mBJ predicts that HfBaSi3O9 in P-6c2 (biaxial ε∥ = +0.8%, (0001) plane) has a hole mass (harmonic mean over directions) of 3.464 m_e.

PBEsol gives rhombohedral ScSbO$_3$ in R$\bar{3}$ a hole mass (harmonic mean over directions) of 1.668 m_e.

PBEsol gives Li2Si2O5 in Ccc2 (remark: doubtful) a hole mass (harmonic mean over directions) of 3.863 m_e.

PBEsol gives monoclinic TiGe$_3$Si$_2$N$_8$ in Pm a hole mass (harmonic mean over directions) of 1.171 m_e.

PBE predicts that AgCuCl2 in R3m has a hole mass (harmonic mean over directions) of 0.818 m_e, a shear modulus (Hill average) of 5.61 GPa, a Young's modulus (Hill average) of 16.02 GPa, an elastic constant C11 of 41.87 GPa and an elastic constant C12 of 28.91 GPa.

PBE predicts that SrLaInO4 in I4mm has a hole mass (harmonic mean over directions) of 0.816 m_e.

PBEsol gives rhombohedral ordered Ge$_{0.2}$Si$_{0.8}$C in R3m a hole mass (harmonic mean over directions) of 0.514 m_e.

WC predicts that La2GeSiO7 in Cm (remark: doubtful) has a hole mass (harmonic mean over directions) of 1.465 m_e.

r2SCAN predicts that a 2D sheet of chromium oxybromide (on the lattice of CrOCl) has a hole mass (harmonic mean over directions) of 0.843 m_e and a largest spin moment on one atom of 2.442 μB.

r2SCAN predicts that orthorhombic Hf$_3$SiO$_8$ in Immm (-1.5% biaxial strain in the (100) plane) has a hole mass (harmonic mean over directions) of 1.664 m_e, an energy relative to the unstrained cell of 7.234 meV/atom and a mean in-plane stress, positive in tension of -6.737 GPa.

PBE gives rhombohedral ScIn$_2$GaO$_6$ in R3 (remark: doubtful) a hole mass (harmonic mean over directions) of 1.952 m_e.

PBE+D4 gives rhombohedral ordered Ga$_{0.6}$Al$_{0.4}$As in R3m a hole mass (harmonic mean over directions) of 0.135 m_e.